Simulation summary

We ran PBEsol on BaGe (space group #63) (remark: doubtful) and found that its ⟨v_F⟩ is 3.188 10⁵ m/s.
We ran PBEsol on hcp Co (+2% (0001) biaxial strain) (remark: doubtful) and found that its ⟨v_F⟩ is 3.415 10⁵ m/s and its energy relative to the unstrained structure is 12.08 meV/atom.
We ran LDA on α-MnTe (-3% (0001) biaxial strain) and found that its ⟨v_F⟩ is 3.339 10⁵ m/s and its largest local spin magnetic moment μ_spin is 3.979 μ_B. As measured, unstrained MnTe (NiAs type, P63/mmc) has an ordered moment of 5 μB (for Mn).
When PbCa3 (space group #221) (under uniaxial strain of +1.6% in the [001] direction) is calculated with LDA, the ⟨v_F⟩ is 2.547 10⁵ m/s.
When B19 WIr (space group Pmma) is calculated with PBEsol (remark: doubtful), the ⟨v_F⟩ is 5.546 10⁵ m/s.
We ran PBE on fcc Fe (space group #225) (remark: not the ground state) and found that its ⟨v_F⟩ is 3.764 10⁵ m/s, its spin polarisation in the vicinity of the Fermi level is 13.02 %, its modulus of rigidity (Hill average) is 141.4 GPa, its VRH-averaged elastic modulus E is 347.0 GPa, its elastic tensor component C44 is 184.8 GPa and its largest local spin magnetic moment μ_spin is 1.000 μ_B. In experiments on it, the Young's modulus is 120 GPa (austenite (fcc), 1185 K, dynamic technique), the C44 is 77 GPa (fcc, 1428 K) and the ordered moment is 0.7 μB (fcc, for Fe, metastable fcc phase). In experiments on Fe (α, Im-3m), the shear modulus is 80 GPa (298 K).
When ZrBaO2 (space group #160) (under uniaxial strain of -1% in the [0001] direction) is calculated with rev-vdW-DF2, the ⟨v_F⟩ is 1.968 10⁵ m/s, the energy relative to the unstrained structure is 0.687 meV/atom and the uniaxial stress (tension positive) is -0.827 GPa.
When SnGaAg (space group #107) (+2% (001) biaxial strain) is calculated with PBEsol (remark: doubtful), the ⟨v_F⟩ is 10.89 10⁵ m/s and the energy relative to the unstrained structure is 2.872 meV/atom.
When ZrHfN2 (space group #187) (under uniaxial strain of +0.5% in the [1-100] direction) is calculated with LAK (remark: doubtful), the ⟨v_F⟩ is 4.611 10⁵ m/s.
When AuGa2 (space group P4/mmm) is calculated with WC (remark: doubtful), the ⟨v_F⟩ is 9.694 10⁵ m/s.
When FeRu (space group Pm-3m) is calculated with PBEsol, the ⟨v_F⟩ is 3.820 10⁵ m/s, the spin polarisation in the vicinity of the Fermi level is -15.54 %, the largest local spin magnetic moment μ_spin is 2.501 μ_B and the E − E(P4/nmm) is 100.7 meV/atom.
When SnCuAg2 (space group #156) (at p = 7.5 GPa) is calculated with PBEsol (remark: doubtful), the ⟨v_F⟩ is 9.423 10⁵ m/s.